Q: What does vdW-DF2 give for trigonal ordered MoS1.5Te0.5 in P3m1 (biaxial ε_∥ = -1.5%, (0001) plane)?
A: The CBM effective mass is 0.69 mₑ.